Calculated properties

With DFT-LDA, we obtain for a sheet of Zr2Sn2S5Se3 (space group Pm) (2 layers) (remark: doubtful) a work function of 6.17 eV.
Calculations on TiW2NiGe8 (space group Pm) with DFT (PBE) yield a mean W–neighbor distance (9 nearest neighbors) of 2.686 Å.